With r2SCAN+rVV10, we obtain for IrPdCo$_2$Si$_2$ (space group P4mm) a density of states N(E) averaged over approximately E$_F$ ± 0.4 eV of 0.636 states/eV per atom, a spin polarization around the Fermi energy of -56.53 % and a maximum atom-resolved spin moment of 1.107 μ_B.

Calculations on HgRhF6 (space group R-3) with r2SCANh (remark: doubtful) yield a theoretical widest band gap in the vicinity of the Fermi level of 1.447 eV.

With GGA-PBEsol, we obtain for Zr$_{12}$Fe$_6$Al$_{17}$Ni (space group C2) (remark: not the ground state; doubtful) a density of states N(E) averaged over approximately E$_F$ ± 0.4 eV of 0.885 states/eV per atom.

With MS-PBEl, we obtain for the (110) surface of Ta5Ru (space group P4/mmm) (6.8 Å film) (remark: doubtful: it includes the strain energy of another functional's geometry) a surface formation energy of 2.76 J m-2.

Calculations on Y$_2$PbTe$_4$ (space group C2/m) with BEEF-vdW yield a m$_e$* of 0.29 m_0.

Calculations on TaMo$_7$ (space group P4/mmm) with r²SCAN yield a lattice constant a of 4.475 Å and a lattice constant c of 6.348 Å.

With HSE, we obtain for Co$_4$Rh$_2$Ni$_5$ (space group P1) (remark: doubtful: it includes the strain energy of another functional's geometry) an enthalpy of formation of -0.12 eV per atom.

With HSE, we obtain for the (11$\bar{2}$0) ordered Mg$_{0.5}$Cd$_{0.5}$S surface (space group R3m) (film thickness 4.1 Å) a conduction band minimum below the vacuum level of 3.22 eV.

Calculations on a neutral I vacancy in NbCl2BrI (space group Immm) (30-atom cell) with r2SCAN+D3(BJ) yield a mean outward relaxation of the nearest neighbours around the defect of 0.226 Å and a displacement d$_{max}$ of the most displaced host atom of 0.457 Å.

With LDA, we obtain for SrAg$_2$Te$_2$ (space group P$\bar{3}$m1) (remark: doubtful: it includes the strain energy of another functional's geometry) an enthalpy of formation of -0.65 eV per atom.

Calculations on Y at the Sc position ($\mathrm{Y_{Sc}}$) (site 3 of 4) in Sc$_5$Ga$_3$ (space group C2/m) (1-in-20 replacement) with BLYP yield a density of states N(E) averaged over approximately E$_F$ ± 0.4 eV of 0.963 states/eV per atom.

Calculations on a neutral He interstitial defect ($\mathrm{He_{i}}$) in Ti$_3$SnC (space group Cmcm) (30 atoms per supercell) with HSE yield a density of states N(E) averaged over approximately E$_F$ ± 0.4 eV of 0.443 states/eV per atom.

With PET-OMat-S (machine-learned potential), we obtain for Nb5B2P (space group I4/mcm) an elastic tensor component C$_{44}$ of 155.4 GPa and a ν (Hill average) of 0.226.

With DSH, we obtain for a neutral Fe antisite on the Ca site ($\mathrm{Fe_{Ca}}$) in double perovskite Ca$_2$FeSbO$_6$ (40 atoms per supercell) (remark: not the ground state) a theoretical E$_{LUMO}$ − E$_{HOMO}$ of 3.734 eV, a total spin magnetic moment of the cell of 24 μ_B and a maximum atom-resolved spin moment of 4.386 μ_B.

Calculations on Ag$_2$SnSeTe$_2$ (space group Cmc2$_1$) with N12 (remark: doubtful: it includes the strain energy of another functional's geometry) yield an enthalpy of formation of -0.12 eV per atom.

With GGA-PBEsol, we obtain for the (11$\bar{2}$0) KCuSe surface (space group P6$_3$/mmc) (film thickness 4.1 Å) an IP of 3.63 eV.

Calculations on a neutral Sb antisite on the In site ($\mathrm{Sb_{In}}$) (site 3 of 5) in ordered InP$_{0.4}$Sb$_{0.6}$ (space group Cm) (40-atom supercell, elemental reference states) with AM05 (remark: doubtful: it includes the strain energy of another functional's geometry) yield a formation energy E$_f$ of 1.28 eV.

Calculations on a neutral Se-on-Si antisite in Na2BaSiSe4 (space group I-42m) (32-atom cell) with GW (G₀W₀@PBE) yield a theoretical widest band gap in the vicinity of the Fermi level of 2.129 eV and a theoretical E$_{LUMO}$ − E$_{HOMO}$ of 2.129 eV.

With GGA-PBEsol, we obtain for Mn at the Ge position ($\mathrm{Mn_{Ge}}$) in PdNiGe (space group P4/nmm) (1-in-8 replacement) a lattice constant a of 3.568 Å, a lattice constant c of 6.271 Å, a ⟨d⟩ from the doped site to its 9 NNs of 2.529 Å and a ΔV$_{atom}$/V$_{atom}$ of 0.112 %.

Calculations on Br at the Te position ($\mathrm{Br_{Te}}$) in ScPd$_5$Te (space group P4/mmm) (1-in-4 replacement) with HSE yield a density of states N(E) averaged over approximately E$_F$ ± 0.4 eV of 0.289 states/eV per atom.

Calculations on a sheet of LaAt3 with HSE yield a conduction band minimum below the vacuum level of 3.41 eV.

Calculations on Mn2Ni12InGa (space group I4/mmm) with r²SCAN yield an enthalpy of formation of -0.18 eV per atom.

With HSE, we obtain for the (100) CuGa$_2$AsTe$_2$ surface (space group I$\bar{4}$m2) (film thickness 8.3 Å) an IP of 4.49 eV.

Calculations on Ni6HfGe4 (space group P-6m2) with HSE yield a density of states N(E) averaged over approximately E$_F$ ± 0.4 eV of 0.354 states/eV per atom.

With LDA, we obtain for the (001) Ca$_4$Rh$_2$Zn$_3$ surface (space group C2/m) (film thickness 13.1 Å) a vacuum work function of 1.78 eV.

With r²SCAN, we obtain for a neutral Zr antisite on the In site ($\mathrm{Zr_{In}}$) in Zr$_4$Au$_3$In (space group P4/mmm) (32-atom supercell, elemental reference states) a formation energy E$_f$ of 0.97 eV.

With GGA-PBEsol, we obtain for Fr$_3$FeF$_6$ (space group Fm$\bar{3}$m) a maximum atom-resolved spin moment of 4.040 μ_B.

Calculations on CuHg2GaS4 (space group I-42m) with r²SCAN yield an enthalpy of formation of -0.44 eV per atom.

Calculations on HfZrTi$_2$O$_8$ (space group P2) with SevenNet-0 (machine-learned potential) yield an enthalpy of formation of -3.26 eV per atom.

With TM, we obtain for Sn at the Mg position ($\mathrm{Sn_{Mg}}$) in Mg$_3$RhPd$_2$Ga$_3$ (space group P$\bar{6}$2m) (1-in-9 replacement) a density of states N(E) averaged over approximately E$_F$ ± 0.4 eV of 0.389 states/eV per atom.

Calculations on a neutral Cu interstitial ($\mathrm{Cu_{i}}$) in CuNiIrS$_4$ (space group Imma) (28 atoms per supercell) with GGA-PBEsol yield a density of states N(E) averaged over approximately E$_F$ ± 0.4 eV of 0.477 states/eV per atom.

Calculations on a neutral Ir antisite on the Mg site ($\mathrm{Ir_{Mg}}$) (next to 1 Cu, 2 Ir, 5 La and 4 Mg) in Mg$_4$La$_2$IrCu (space group Amm2) (24-atom supercell, elemental reference states) with r²SCAN yield a formation energy E$_f$ of 0.20 eV.